First-principles data

We ran r²SCAN+rVV10 on R-3 ZnPtF6(01-12) on Pnnm FeAs2(010) and found that its work per unit area to separate the interface into two free surfaces is 0.70 J m⁻², its smallest cross-interface atomic separation is 2.13 Å and its interfacial dipole energy is 1.75 eV.

We ran r²SCAN+rVV10 on cubic Lu$_2$O$_3$(100) on tetragonal Ba$_2$OTe(001) and found that its work per unit area to separate the interface into two free surfaces is 0.89 J m⁻², its smallest cross-interface atomic separation is 2.39 Å and its interfacial dipole energy is -0.51 eV.

When Al$_3$Sc(111) in contact with RuO$_2$(110) is calculated with r²SCAN+rVV10 (remark: this method failed its lab check), the reversible work per unit area to separate the interface into two free surfaces is 3.98 J m⁻², the work of adhesion (limited to the metal's work of cohesion) is 3.00 J m⁻² and the equilibrium contact angle is 0 deg.

When cubic ZrIr$_3$(111) on rhombohedral Ba$_3$V$_2$O$_8$(0001) is calculated with r²SCAN+rVV10 (remark: this method failed a lab check: work of separation), the work per unit area to separate the interface into two free surfaces is 1.13 J m⁻².